| compound | system | functional | remark | result |
|---|---|---|---|---|
| gas-phase dissociative ionization e⁻ + In(hmds) → In + hmds⁺ (rearranged) + 2 e⁻ | hmds: bis(trimethylsilyl)amido | PBE0-D3(BJ)//ωB97X-D3(BJ) | not checked against measurements | E_th (thermochemical, 0 K) 9.01 eV |
| amorphous In-Ga-Zn oxide (In:Ga:Zn = 5:1:3) | In atom (bonded to 5 O; 3.78 Å from the defect) at an O vacancy (charge +2; the missing O was bonded to 3 In and 1 Zn; nearest metals In at 2.3 Å, In at 2.3 Å, Zn at 2.6 Å, In at 2.6 Å and In at 3.7 Å) | r²SCAN | such values missed their lab check, which had only other elements; a learned potential made the glass; the sign means little, as η is near 1 | ¹¹⁵In quadrupole coupling C_Q (eQV_zz/h) 124 MHz; EFG asymmetry parameter η 0.93 |